Simulation summary

- orthorhombic AsScTe [No. 62]: DFT (PBEsol) (remark: doubtful: the gap is so narrow that the bands may be crossed or inverted) calculated band gap 0.10 eV
- HfTiPd4 [Cmmm]: LAK calculated band gap 0.00 eV
- Ba2Zn [I4/mmm]: r2SCAN+SOC calculated band gap 0.00 eV
- RbCuFCl2 [I4/mcm], (100) surface, 10.9 Å film: DFT (PBEsol) calculated band gap 0.00 eV
- hexagonal Mo$_{3}$Ru$_{2}$Ni intermetallic [No. 187]: HISS calculated band gap 0.00 eV
- Sb$_{2}$Sr$_{2}$Te, (101) film, ≈12-Å-thick layer with the outermost Sb substituted by Bi, indices in the ordered crystal's lattice basis: vdW-DF3-opt1 (remark: doubtful: the gap is so narrow that the bands may be crossed or inverted) calculated band gap 0.11 eV
- tetragonal GaGe$_{2}$Sb(110) slab [No. 122], 8.4 Å thick film: HSE06 hybrid DFT calculated band gap 0.00 eV
- Bi2In3SbTe9 [Cm], sheet, 2 layers: r2SCAN+D3(BJ) calculated band gap 0.27 eV
- monoclinic scandium sodium vanadium oxide ScNaV$_{2}$O$_{7}$ [No. 5]: HSE06 hybrid DFT calculated band gap 4.78 eV
- rhombohedral Ti$_{2}$V$_{2}$W$_{3}$ intermetallic [No. 166], (10-11) face, 7.5 Å thick film: HSE06 hybrid DFT calculated band gap 0.00 eV
- monoclinic Ge$_{6}$HfSi$_{2}$TiW$_{2}$ [No. 5]: HSE06 hybrid DFT calculated band gap 0.00 eV
- monoclinic HOSeY(010) slab [No. 11], 13.8 Å thick film: HSE06 hybrid DFT calculated band gap 3.38 eV
- tetragonal potassium yttrium telluride KYTe$_{4}$ [No. 125]: HSE06 hybrid DFT calculated band gap 0.69 eV
- CoPt$_{3}$ intermetallic, (111) film, ~11 Å thick: DFT (PBEsol) calculated band gap 0.00 eV
- orthorhombic tantalum rhodium germanide TaRhGe(010) slab [No. 62], 5.7 Å thick film: WC calculated band gap 0.00 eV
- triclinic zirconium zinc cadmium oxide Zr$_{4}$ZnCdO [No. 2]: HSE12s calculated band gap 0.00 eV
- Hf2Te3Se5 [Pm]: HISS calculated band gap 0.00 eV
- AuIn$_{8}$Bi$_{2}$ intermetallic, (100) film, around 8 Å in thickness, indices relative to the ordered structure's axes: HSE06 hybrid DFT calculated band gap 0.00 eV
- orthorhombic In$_{5}$P$_{3}$S$_{3}$ [No. 25]: TM calculated band gap 0.98 eV
- rhombohedral GeHfO$_{3}$(11-20) slab [No. 160], 8.6 Å thick film: sX-LDA calculated band gap 3.61 eV
- Heusler GaNbNi$_{2}$: DFT (PBEsol) calculated band gap 0.00 eV; vs measured: band gap 0 eV (Heusler, a metal, no gap)
- monoclinic Rh$_{2}$PtAl$_{4}$ intermetallic [No. 12]: HSE06 hybrid DFT calculated band gap 0.00 eV
- platinum boride Pt$_{2}$B, (10-11) film, t ≈ 10 Å, outermost Pt atoms replaced with Au: WC calculated band gap 0.00 eV
- tetragonal As$_{2}$SiSr(110) slab [No. 122], 10.1 Å thick film: HSE06 hybrid DFT calculated band gap 1.85 eV
- hexagonal Ti$_{2}$Al intermetallic [No. 194], (10-10) face, 7.8 Å thick film: HSE06 hybrid DFT calculated band gap 0.00 eV
- tetragonal TaSn$_{2}$ intermetallic [No. 140], (101) face, 10.8 Å thick film: DFT (PBEsol) calculated band gap 0.00 eV
- HfPdGa2 [Pnma], (100) surface, 13.0 Å film: HSE12s+SOC calculated band gap 0.00 eV
- rhombohedral TaNb$_{6}$Co$_{6}$ intermetallic [No. 166], (10-11) face, 4.2 Å thick film: DFT (PBEsol) calculated band gap 0.00 eV
- rhombohedral BaRh$_{2}$In intermetallic [No. 166], (10-10) face, 8.0 Å thick film: MS-PBEl calculated band gap 0.00 eV
- tetragonal CdGeK$_{2}$Se$_{4}$(001) slab [No. 121], 10.2 Å thick film: HSE06 hybrid DFT calculated band gap 0.58 eV
- TaNb5Mo6 [Immm], (001) surface, 6.8 Å film: HSE06 hybrid DFT calculated band gap 0.00 eV
- In2AlN3 [P-3m1], (10-10) surface, 8.2 Å film: HSE06 hybrid DFT calculated band gap 0.00 eV